formula & system & functional & remark & quadrupole coupling C_Q of ¹⁷O [MHz] & field-gradient asymmetry η \\
\hline
InGaZnO$_4$ in a low-density amorphous state at 5.24 g/cm³ & O atom (bonded to 3 In and 1 Zn; 3.31 Å from the defect) at an O vacancy holding two H (charge +2; as one H on metal and a hydroxyl; the missing O was bonded to 1 In, 1 Ga and 1 Zn; nearest metals Ga at 1.6 Å, Zn at 2.0 Å, Zn at 3.0 Å, In at 3.0 Å and In at 3.6 Å) & r²SCAN & such values missed their lab check; a learned potential made the glass & 2.55 & 0.69 \\